Computed values

adsorbed Br atom on the Si-terminated TaSi2(10-12) surface precovered with 3.9 Cl atoms/nm², supercell area of 1.53 nm² | rev-vdW-DF2 | minimum adsorbate–surface Br–Si distance 2.38 angstrom | minimum adsorbate–surface Br–Ta distance 2.83 angstrom
reaction Ru(PhEt)(chd)* → Ru(PhEt)* + chd* on Ru(10-15) precovered with 5.9 CO per nm², 1.69 nm² cell, PhEt: ethylbenzene, chd: 1,3-cyclohexadiene | RPBE//rev-vdW-DF2 (remark: a bond is so stretched that an adsorbate may be little more than its pieces; an adsorbate's ring lies on the surface, and has nearly left its metal; the barrier may be far too high, as the path may not begin at the reactant's lowest pose; the barrier may be far too high, as the top wasn't joined to the reactant; no saddle, as the path falls straight to the products; the reactant is unbound in this method, so this means little) | peak energy of the proposed reaction pathway with respect to the adsorbed reactant 0.42 eV
LiNbO3-type lithium tantalate, Fe_Ta | r2SCAN | N_unpaired (q = +5) 2 | N_unpaired (q = +4) 3 | N_unpaired (q = +2) 5 | N_unpaired (q = +1) 4 | N_unpaired (q = 0) 3 | N_unpaired (q = -2) 5
surface reaction Hf(NH3)Br3_ads → HfBr3_ads + NH3_ads at the Hf/N-terminated (100) surface of HfN | rev-vdW-DF2 | length of the breaking Hf-N bond in the transition state 3.71 angstrom | ν‡ (magnitude of the imaginary frequency, fixed slab) 187 cm⁻¹ | net adsorbate charge at the transition state from Bader analysis -0.73 e | zero-point energy correction to the forward activation energy -0.05 eV
zincblende Si0.5Ge0.5, P_Si–V_Si, ordered alloy, total magnetic moment 2 μB for q = -1 and 1 μB for q = -2 | r2SCAN (remark: the same atoms are lower as another defect; the spin is unsure) | configuration-coordinate difference ΔQ between the q = -1 and q = -2 equilibrium geometries 2.87 amu^½ Å | largest single-atom relaxation between charge states -1 and -2 0.16 angstrom
molybdenum phosphide (P-6m2), Ni_P | r2SCAN | net Bader charge of nickel -0.40 e | local magnetic moment on Ni 0 Bohr magnetons | relaxation volume -0.2 Å^3 | shortest nickel-molybdenum distance 2.49 angstrom | shortest nickel-phosphorus distance 3.11 angstrom
alpha-gallium nitride, Mo_i, most stable configuration on the diffusion path | DD-r²SCAN (remark: the supercell may bias an open shell's anisotropy; not checked against measurements) | lowest principal value of the force dipole tensor at defect charge q = +3, Fermi level at the top of the valence band (positive when it dilates the crystal) 16.1 eV | intermediate principal value of the elastic dipole tensor (positive = expansive) for charge state +3, Fermi level at the VBM 28.0 eV | largest principal elastic dipole component, q = +3, Fermi level referenced to and set at the VBM (positive sign for lattice dilation) 29.3 eV
reaction Ir(MeCp)(cod)* → Ir(cyclo[CCH2CH2CHCHCH2CH2CH])(MeCp)* + H* on Ir(111) precovered with 7.4 O per nm², 1.61 nm² cell, cod: 1,5-cyclooctadiene | rev-vdW-DF2 | length of the breaking C-H bond in the transition state 1.78 angstrom | ν‡ (magnitude of the imaginary frequency, fixed slab) 680 cm⁻¹ | net adsorbate charge at the transition state from Bader analysis 0.43 e | zero-point energy correction to the forward activation energy -0.19 eV
elementary step NH2* → NH* + H* at the Si/Ti-terminated (0001) surface of Ti5Si3 | rev-vdW-DF2 (remark: not checked against measurements; the program warned about an electronic state) | reaction energy for separately adsorbed reactants and products -1.80 eV
hydrogen transfer to the surface (Si3H8* → SiH3SiHSiH3* + H*) on Si-terminated Mo3Si(110) with an initial Si adatom density of 8.9 nm⁻², supercell area of 1.35 nm² | harmonic transition-state theory on rev-vdW-DF2 (remark: this method missed its lab check on clean surfaces' barriers; the barrier may be too low, as DFT didn't follow the whole path) | log10 k_fwd (s⁻¹) at 200 °C 10.0 | log10 k_fwd (s⁻¹) at 300 °C 10.3 | log10 k_fwd (s⁻¹) at 400 °C 10.5 | log10 of the backward rate constant in site⁻¹ s⁻¹ at 300 °C and unit coverages 2.6 | base-10 logarithm of the reactive sticking coefficient at 300 °C -1.1
reaction Co(iPr-amd)2* + O* → Co(CH3CH(CH2)NC(CH3)NCH(CH3)CH3)(iPr-amd)* + OH* on Co(0001), iPr-amd: N,N'-diisopropylacetamidinate | harmonic transition-state theory on rev-vdW-DF2 (remark: this method missed its lab check on barriers) | lg(kf/s⁻¹) at 200 °C, site-normalised, unit coverages 2.6 | lg(kf/s⁻¹) at 300 °C, site-normalised, unit coverages 4.4 | lg(kf/s⁻¹) at 400 °C, site-normalised, unit coverages 5.6 | log10 of the backward rate constant in site⁻¹ s⁻¹ at 300 °C and unit coverages 3.3
zinc-blende ZnSe (F-43m), Bi on Zn's site, with the pure elements as reservoirs | rev-vdW-DF2 with HSE06 band edges (remark: not converged with the cell's size; not checked against measurements) | E_form (EF at midgap) 2.09 eV | equilibrium charge state for a mid-gap Fermi level 1 e
gas-phase ion-pair formation e⁻ + IrCp(vtms) → IrCp⁻ + SiMe3(vinyl)⁺ + e⁻, vtms: vinyltrimethylsilane | B2GP-PLYP-D3(BJ)//ωB97X-D3(BJ) (remark: not checked against measurements) | minimum energy thermochemically required for the reaction at 0 K 11.76 eV
interstitial B at the tetragonal MoSi2(110)/Ru(0001) coincidence interface, one impurity atom per 1.24 nm², near-coincidence match of 7:19 surface cells, in-plane rotation 4.2°, misfit accommodated by straining the ruthenium 1.6% and 1.3% | PBEsol (remark: the same calculation in r2SCAN missed its lab check; an idealized interface, with no sites tried inside the Ru; the conductor would break within itself first) | Rice-Wang change in work of separation per solute atom, solute on the Ru fracture surface (negative if embrittling) -0.47 eV
amorphous ZrSiO4, one Kr atom, at one cell's bottleneck, in a ring of 3 Zr, 2 Si and 5 O atoms, centred 2.14 Å from the nearest atom of the undisturbed glass, closest contact Kr to O 2.56 Å | r²SCAN on r²SCAN+rVV10 geometries (remark: not checked against measurements; a learned potential made the glass; bonds of the glass change) | Ea for permeation (highest transition state on the easiest route through the glass vs. the free gas) 3.57 eV | diffusion activation energy ED (maximum along the most favourable pathway through the glass, measured from the most stable site) 2.65 eV
rutile titanium dioxide, vanadium substitutional on Ti, charge 0, spin 1/2, about C2v symmetry, nucleus: O with 2 Ti at 1.90 to 1.98 Å and 1 V at 1.96 Å, 1.96 Å from the atom with the most spin, mean of 4 alike | PBEsol on HSE06 geometries (remark: its structure isn't quite that of the measured centre) | isotropic part of the ¹⁷O hyperfine tensor 3.90 MHz | anisotropic ¹⁷O hyperfine coupling constant b (A∥ = a + 2b) -3.68 MHz | oxygen-17 quadrupole coupling constant (QCC) -1.66 MHz | Voronoi spin population of the atom 0.014 electrons
metal-insulator-metal stack (monoclinic HfO2(010), Mo(110) electrodes, O excess of 5.6 atoms/nm²), O atom (bonded to 1 Hf at 1.97 Å and 2 Mo at 2.00 to 2.08 Å; 4.1 Å from the defect's centre; 1.2 Å outside the electrode's outer plane) at Al on Hf's site (3.3 Å into the monoclinic HfO2(010) from the electrode's outer plane) in a stack | r²SCAN ΔSCF (remark: atoms' shifts narrowly missed their lab check; one small model of the interface; atoms move off their sites; the oxide's binding energies are probably too high) | O 1s CEBE (zero at EF, scale calibrated to one measured line) 530.86 eV
amorphous In-Zn oxide (In:Zn = 5:1), O atom (bonded to 3 In; 3.25 Å from the defect) at interstitial H (charge +1; as a hydroxyl; nearest metals In at 2.6 Å, In at 2.8 Å, In at 2.9 Å, In at 2.9 Å and In at 3.1 Å) | r2SCAN (remark: not checked against measurements; a learned potential made the glass; without the cell's charged background, about 0.2 eV higher per unit of positive charge; with the core hole its sign may differ) | O 1s BE shift (initial state only) vs. mean O BE of the defect-free film -0.37 eV | change in the atom's initial-state O 1s binding energy on introducing the defect -0.05 eV
a-InZnO (In:Zn = 1:2), In atom (bonded to 6 O; 3.12 Å from the defect) at an O vacancy with one H 4.2 Å away (charge -1; as H on metal; the missing O was bonded to 2 In and 2 Zn; the metals nearest to the vacant site are In at 1.6 Å, Zn at 2.0 Å, Zn at 2.5 Å, In at 3.1 Å and Zn at 3.3 Å) | HSE06 on r²SCAN geometries (remark: such values missed their lab check, which had only other elements; a learned potential made the glass; it may ionize in a larger cell; metals trap two of the electrons, and in HSE06 such forms are almost never as stable as charge +1) | C_Q(¹¹⁵In) 176 MHz
4H-silicon carbide (P6_3mc), C_Si–F_C, 4H phase, q = -1, C and Si lattice sites with 4 C–Si distances of 1.88–1.90 Å and 4 Si–C distances of 1.89–1.90 Å, respectively | r2SCAN (remark: such values missed their lab check; the frozen core may make Si's shifts 10 to 20% too large) | Si 2p binding energy shift from the defect-free crystal in the initial-state approximation, for one atom 2.7 Å from the defect centre (lower value of 2 site types at this distance) -0.29 eV | initial-state chemical shift of the silicon 2p binding energy, referenced to the perfect lattice, for the atom with the higher value of 2 distinct kinds lying 2.7 Å from the centre of the defect 0.22 eV | initial-state shift in Si 2p core-electron binding energy (ΔCEBE) from its perfect-crystal value, for a single atom 2.8 Å from the defect center -0.27 eV | Si 2p core-electron binding energy shift ΔCEBE referenced to defect-free bulk (initial-state model, mean of 2 atoms at a distance of 2.9 Å from the defect centre) -0.29 eV | initial-state shift in Si 2p core-electron binding energy (ΔCEBE) from its perfect-crystal value, for a single atom 3.3 Å from the defect center -0.62 eV | Si 2p core-electron binding energy shift ΔCEBE referenced to defect-free bulk (initial-state model, mean of 2 atoms at a distance of 3.5 Å from the defect centre) -0.56 eV
elementary step AlHCl* → AlH* + Cl* at the Al/Ru-terminated (110) surface of RuAl | r²SCAN+rVV10//rev-vdW-DF2 (remark: the same calculation in rev-vdW-DF2 missed its lab check; the slab's lower magnetic state isn't used) | transition-state energy relative to the adsorbed reactant 0.89 eV
theta-alumina, V_O–H_i, charge +1, at a 3-fold site of O, Cs symmetry, local vibrational mode: the only one, mainly a stretch of Al-H | r2SCAN (remark: the H fills the vacancy) | fractional contribution of the defect's hydrogen atom to the kinetic energy of the mode 0.97
cobalt disilicide (Fm-3m), randomly placed Sn atoms on Si sites, 4% of Si sites, equivalent to 2.9 per 100 total lattice sites | PBEsol | electronic density of states at the Fermi energy, N(EF) 0.33 states/(eV atom)
the reaction cyclo[CH2CH2CH2CH2CH2]* → cyclo[CH2CH2CH2CH2CH]* + H* on Si/Ti-terminated C54-TiSi2(131) (axes a < b < c) | harmonic transition-state theory on RPBE//rev-vdW-DF2 (remark: the reactant is unbound in this method, so this means little) | log10 k_fwd (s⁻¹) at 200 °C 3.8 | log10 k_fwd (s⁻¹) at 300 °C 5.3 | log10 k_fwd (s⁻¹) at 400 °C 6.3
diamond cubic Si (Fd-3m), Pt on Si's site next to interstitial Li, net spin 1 μB at charge 0 and 2 μB at charge -1 | DD-r²SCAN (remark: the spin is unsure) | configuration-coordinate difference ΔQ between the q = 0 and q = -1 equilibrium geometries 1.47 amu^½ Å | largest single-atom relaxation between charge states 0 and -1 0.09 angstrom
a-InGaO (In:Ga = 1:1), O atom (bonded to 1 In and 2 Ga; 3.43 Å from the defect) at interstitial H (charge -1; as H on metal; nearest metals In at 1.7 Å, Ga at 2.7 Å, In at 2.8 Å, Ga at 2.8 Å and Ga at 3.4 Å) | HSE06 on r²SCAN geometries (remark: such values missed their lab check; a learned potential made the glass; usually not the lowest form at this charge) | ¹⁷O quadrupolar coupling constant C_Q 6.59 MHz
monoclinic zirconia (P2_1/c), Cl_O–V_O, charge 0, spin 1/2, on the O site with 3 Zr at a mean 2.09 Å and the O site with 3 Zr at a mean 2.09 Å, about C1 symmetry, nucleus: O with 4 Zr at 2.11 to 2.29 Å, 2.11 Å from the atom with the most spin | HSE06 | smallest-magnitude principal value of the ¹⁷O hyperfine tensor 5.97 MHz | ¹⁷O HFC principal value Aii (second largest in magnitude) 8.28 MHz | oxygen-17 hyperfine interaction tensor eigenvalue farthest from zero -13.3 MHz | core contribution to the ¹⁷O Fermi contact term 3.40 MHz
OH-terminated α-cristobalite SiO2(101) with 4.9 OH nm⁻² as single silanols, reaction O-SiH3* + HCOOH → O-SiH2(O2CH)* + H2 (co-reactant's ligand exchange; following O-H* + SiH3(NiPr2) → O-SiH3* + HNiPr2; the grafted Si is bonded to one O of the surface), cell area 1.63 nm² | transition-state theory on HSE06-D3(BJ)//r²SCAN+rVV10 (remark: r2SCAN+rVV10 missed its lab check on barriers) | base-10 logarithm of the forward reaction rate constant (s⁻¹) from the adsorbed complex at 300 °C 0.2 | base-10 logarithm of the forward reaction rate constant (s⁻¹) from the adsorbed complex at 400 °C 1.8
wet-etch step in which H3PO4 in water breaks the Ti-O bond of the TiO2 cluster model TiF3-OTi(OH)3, pathway other than the lowest located, new ligand first coordinates at the metal center, 3 additional waters treated explicitly, 1 molar etchant | ωB97M-V/C-PCM//B3LYP-D4 (remark: this method missed its lab check; the metal has fewer neighbors than in many solids, so may react far more easily than its film; the metal may hold too few waters; ωB97M-V's barriers on metals are below measured ones; forms with a further bridge, which can be much lower, were left out) | Gibbs free energy of activation ΔG‡ at 25 °C for the greatest climb from the reactants or any previously reached minimum 57.6 kJ/mol
a-InGaO (In:Ga = 3:1), O atom (bonded to 2 In and 1 Ga; 3.00 Å from the defect) at interstitial H (charge -1; as H on metal; nearest metals In at 1.7 Å, In at 2.1 Å, In at 2.9 Å, Ga at 3.0 Å and In at 3.6 Å) | HSE06 on r²SCAN geometries (remark: such values missed their lab check; a learned potential made the glass; usually not the lowest form at this charge; includes a lasting rearrangement of the glass) | ¹⁷O quadrupolar coupling constant C_Q 5.13 MHz
polar orthorhombic (Pca21) HfO2 with Sr on 6.25% of the cation sites and compensating vacancies on 3.12% of the O sites, clamped to the polar phase's (111) plane at -2% biaxial strain, in its own lowest orientation, one quasi-random Hf30Sr2O62 cell | HSE06 on r²SCAN+rVV10 geometries (remark: not checked against measurements) | relative energy (polar Pca2_1 film = 0) 0.0 meV per formula unit
Cl out-diffusion at the Rh(110) surface, 1.6 Cl/nm², subsurface (2.15–4.3 Å) → surface, most stable sites | BEEF-vdW + harmonic transition-state theory on rescaled rev-vdW-DF2 geometries and vibrations (remark: not checked against measurements; metastable, as a structure with a displaced host atom lies over 1 eV lower; a lower route may have been missed) | log₁₀ rate constant (s⁻¹) at 200 °C 10.8 | log₁₀ rate constant (s⁻¹) at 300 °C 11.2 | log₁₀ rate constant (s⁻¹) at 400 °C 11.5